First-principles data

* UNbO$_{5}$ (No. 57), element: O: harmonic phonons (r2SCAN, with PBEsol+U's Born charges) root-mean-square displacement of O along one axis at 0 K by r2SCAN 0.0614 Å, root-mean-square displacement of O along one axis at 298 K by r2SCAN 0.095 Å